Calculated properties

compound  system  theory  remark  net Ru GPC at 400 °C [atoms/nm²]
thermal ALD of Ru on Ru(0001) using RuF5 and NH3  doses: 10 Pa for 2 s then 100 Pa for 10 s, with 5 s purges  a mean-field microkinetic model on r2SCAN+rVV10//rev-vdW-DF2 (worse than guessing on published processes)  this model missed its lab check; self-limited growth  0.40